Calculated properties

| crystal | symmetry | system | theory | remark | result |
|---|---|---|---|---|---|
| rhombohedral Cu1 La1 O3 | R-3c | Ag_Cu, 1 in 8 | r2SCAN+SOC | - | ΔE_sub 2.2 eV |
| tetragonal B1 Mn2 | I4/mcm | Co_Mn, 1 in 16 | OFR2 | doubtful: it includes the strain energy of another functional's geometry | ΔE_sub 0.0 eV |
| orthorhombic Ag1 C1 N1 O1 | Cmcm | - | HSE06+D3(BJ) | - | ΔHf 0.5 eV/atom |
| trigonal Pt5 S1 Se4 Te5 | P3m1 | - | optB86b-vdW | - | electronic density of states near the Fermi level (within about 0.4 eV) 0.387 states/eV per atom |
| tetragonal Mg5 Ni1(110) surface | P4/mmm | 6.6 Å film | HSE06 | doubtful | electronic density of states near the Fermi level (within about 0.2 eV) 0.426 states/eV per atom |
| monoclinic Ag2 Ba1 F8 Ti1 | P2/m | Ti-site vanadium, 1 in 4 | r2SCAN | - | total spin moment ms of the cell 1 μ_B; highest spin moment of any atom 0.851 μ_B |
| monoclinic Hf1 Pt4 S4 Se6 | Cm | ultrathin sheet, 2 layers | HSE06+D3(BJ) | doubtful | valence band maximum below the vacuum level 5.8 eV |
| cubic Ba2 Mn1 O6 Po1(110) surface | Fm-3m | 8.7 Å film | HSE06 | not the ground state | total magnetic moment per atom 0.3 Bohr magnetons per atom |
| rhombohedral N1 S3 Se3 Y8 | R-3m | Vac_S^{×}, 30-atom cell, from the pure elements | PET-MAD-S 1.6 (machine-learned potential) | - | formation energy E_f 4.4 eV |
| ZnHfN2 | I-42d | - | EV93 | - | me* 0.65 mₑ |
| monoclinic As1 Ni5 | C2/m | - | PBEsol | - | V/N 11 Å3/atom |
| monoclinic C1 Ge1 Sn2 | C2/m | - | r2SCAN | doubtful: the cell and its end members may not have kept one structure | SnGe–SnC mixing energy (C2/m endmembers as reference) 135.5 meV/atom |
| SrAg2S2 | I4/mmm | - | r2SCAN | - | V/N 21 Å3/atom |
| HfZrCSb | P-3m1 | (11-20) surface, 5.1 Å film | PBEsol | - | surface energy per unit area 2.0 J m-2 |
| monoclinic Ba2 Ge2 Si1 Sn1 | Pc | - | HSE06 | - | calculated E_gap 0.0 eV |
| orthorhombic Mo1 O4 Zr1 | Cmmm | Vac_Mo^{×}, 24-atom cell | LDA | - | electronic density of states near the Fermi level (within about 0.4 eV) 0.247 states/eV per atom; spin polarisation of the electronic states near the Fermi level 45.85 %; total spin moment ms of the cell 1.802 μ_B; highest spin moment of any atom 1.221 μ_B |